Calculated properties

An O atom (bonded to 1 In and 2 Ga; 3.26 Å from the defect) at an O vacancy (charge 0; the missing O was bonded to 2 Ga and 1 Zn; nearest metals Ga at 2.3 Å, Zn at 2.7 Å, Ga at 3.1 Å, Ga at 3.2 Å and Zn at 3.5 Å) in amorphous InGaZnO4 was studied in r2SCAN meta-GGA (remark: not checked against measurements; a learned potential made the glass; includes a lasting rearrangement of the glass; with the core hole its sign may differ), where its initial-state O 1s core-level binding energy shift relative to the O average in the defect-free film equals 0.27 eV and its initial-state ΔBE(O 1s) vs. the same atom without the defect equals 0.35 eV.
The reaction SiH2* → SiH* + H* (decomposition of an adsorbed fragment; the group's H moves to a surface Ge atom that is two bonds from its site) bridging the two atoms of one dimer (Ge and Ge) on otherwise clean Ge(001)-2×1 under −3.0% in-plane strain (surface cell area 2.41 nm²) was studied in transition-state theory on HSE06-D3(BJ)//r2SCAN+rVV10 (remark: r2SCAN+rVV10 missed its lab check on barriers; the surface rearranged as it relaxed), where its log k (base 10, s⁻¹), 300 °C equals -0.3, its log k (base 10, s⁻¹), 400 °C equals 1.6 and its log k (base 10, s⁻¹), 500 °C equals 3.1.
A Zn atom (bonded to 4 O; 3.35 Å from the defect) at interstitial H (charge +1; as a hydroxyl; nearest metals Ga at 2.2 Å, Ga at 2.5 Å, Ga at 2.7 Å, In at 2.8 Å and Ga at 3.3 Å) in amorphous 2:2:1 indium-gallium-zinc oxide was studied in r2SCAN meta-GGA (remark: such values missed their lab check; a learned potential made the glass), where its ⁶⁷Zn quadrupole coupling C_Q (eQV_zz/h) equals -24.8 MHz and its EFG asymmetry parameter η equals 0.60.
the gas-phase dissociative ionization e⁻ + AlH(NH2) → Al(NH2)⁺ + H + 2 e⁻ was studied in ωB97M-V//ωB97X-D3(BJ) (remark: not checked against measurements), where its thermochemical threshold E_th(0 K) equals 10.09 eV.
Mg/Zr co-doped rocksalt GaN with 25% Mg and 25% Zr on the cation sites (cell and ions relaxed to zero stress, single Ga24Mg12Zr12N48 SQS cell) was studied in r2SCAN+rVV10, where its effective coordination of N atoms equals 5.8 and its d_mean(N), bond length equals 2.172 Å.
C4H5NO2 dissolved in water (singlet, protonated at amide N; ligand, in any protonation state: succinimidate) was studied in B3LYP-D4/C-PCM with 12 explicit outer waters, where its mean number of solute–H···OH₂ hydrogen bonds to the outer waters equals 1 and its average number of HBs accepted from the outer solvating waters equals 3.3.
Within r2SCAN+rVV10, the reaction SiCl2(g) → SiCl2* (addition to dangling bonds; the Si atom bridges the two sites) at the two atoms of the upper terrace's last dimer (bare Si and bare Si) on clean Si(001)-2×1 with rebonded SB steps (4.73 nm² cell) (remark: the steps were kept buckled, though a level form with spins is lower in some methods) is found to have a bond length r(Si–Si) in the reaction product (shorter of two bonds created) of 2.32 Å and a newly formed Si–Si bond length in the product (longer of two) of 2.32 Å.
Within LAK on r2SCAN geometries, an O atom (neighbours Ga at 1.82 Å (which has 4 O), Ga at 1.87 Å (4 O), Ga at 1.91 Å (3 O); 2.91 Å from the defect) at an O vacancy (charge +1; the missing O was bonded to 4 Ga; nearest metals Ga at 1.9 Å, Ga at 2.1 Å, Ga at 2.4 Å, Ga at 2.4 Å and Ga at 3.2 Å) in amorphous InGaO_x (In/Ga = 1/5) (remark: a learned potential made the glass; this form is never the stable one in HSE06) is found to have a N_s↑ − N_s↓ in the atom's PAW sphere of 0.009 electrons and a p-projected spin density integrated over the atomic PAW sphere of 0.047 electrons.
Within r2SCAN meta-GGA, a substitutional W impurity at the Si site (W_Si) in 4H-silicon carbide in #186 (at the k site of Si, total magnetic moment 0 μ_B for q = +2 and 1 μ_B for q = +1) (remark: such values missed their lab check) is found to have a reorganisation energy λ for q = +2, starting at the q = +1 equilibrium geometry of 0.31 eV, a Huang–Rhys factor on the q = +2 potential energy surface, starting from the q = +1 structure of 4.1, a ħΩ (charge +2, +2/+1 configuration coordinate) of 66 meV, a reorganisation energy λ for q = +1, starting at the q = +2 equilibrium geometry of 0.30 eV, a Huang–Rhys factor on the q = +1 potential energy surface, starting from the q = +2 structure of 4.1 and a ħΩ (charge +1, +2/+1 configuration coordinate) of 65 meV.
Within r2SCAN meta-GGA, a C vacancy in a stack of monoclinic HfO2(001) between TaC(001) electrodes (in the electrode, 4.4 Å from interface 1, coordinated by 6 Ta, 7.5×10¹³ cm⁻²) (remark: one site in one model; not checked against measurements) is found to have a formation energy at the electrode's Fermi level (against graphite) of 0.19 eV.
A Ru-on-Al antisite (Ru_Al) in Ru2Al3 in #139 (site with mult. 2, site symm. 4/mmm) was studied in RPBE + dilute-defect thermodynamics (remark: not checked against measurements; uses lower magnetic states in which it wasn't relaxed), where its effective formation energy at 300 °C in the stoichiometric crystal equals 1.78 eV, its effective formation energy at 300 °C with 0.2 at.% excess Al equals 3.54 eV and its effective formation energy at 300 °C with 0.2 at.% excess Ru equals -0.01 eV.
Within ωB97M-V//ωB97X-D3(BJ), the gas-phase ion-pair formation e⁻ + Mg(iPr-amd)2 → Mg(iPr-amd)⁺ + iPr-amd⁻ + e⁻ (iPr-amd: N,N'-diisopropylacetamidinato) (remark: not checked against measurements) is found to have a thermochemical threshold E_th(0 K) of 8.33 eV.
Within ωB97M-V//ωB97X-D3(BJ), the gas-phase dissociation SnFCl3⁻ → SnFCl2 + Cl⁻ (remark: not checked against measurements) is found to have a ΔE_diss(0 K) of 2.47 eV.
A Si atom (bonded to N and 3 C) of intact adsorbed SiMe3(NMe2) on clean (-111)-oriented monoclinic ZrO2 surface (surface coverage 0.75 nm⁻²) was studied in r2SCAN ΔSCF on r2SCAN+rVV10 geometries (remark: not checked against measurements), where its E_B(Si 2p3/2) − E_B(Si 2p3/2, Si bonded to N and 3 C in SiMe3(NMe2) gas) equals 0.26 eV, its initial-state part of the Si 2p3/2 shift (relative to Si bonded to N and 3 C in gaseous SiMe3(NMe2)) equals 1.31 eV and its final-state (screening) part of the Si 2p3/2 shift (relative to Si bonded to N and 3 C in gaseous SiMe3(NMe2)) equals -1.05 eV.
atomic F adsorbed on aminated monoclinic HfO2(001), with 3.8 bridging NH2 and 3.8 bridging OH per nm² (coverage of 0.95 nm⁻²) was studied in HSE06-D3//r2SCAN+rVV10 (remark: not checked against measurements; the surface is metastable, as it has a lower form; a bond of the surface opens), where its E_ads (negative for stable adsorption) equals -2.90 eV and its adsorption energy per half F2 molecule consumed, free F2 as reference equals -2.13 eV.
a free-standing (11-20) film of 3 cation layers cut from hexagonal (P-3m1) La2O3 (indices defined for lattice constants 3.9, 3.9, 6.1 Å, nothing adsorbed) was studied in HSE06 on r2SCAN+rVV10 geometries (remark: not checked against measurements; the k-mesh can miss a band edge), where its two-surface average ionization energy (IE) equals 4.86 eV, its E_vac − E_CBM averaged over both faces equals 1.03 eV and its theoretical band gap E_g (counting any surface states) equals 3.83 eV.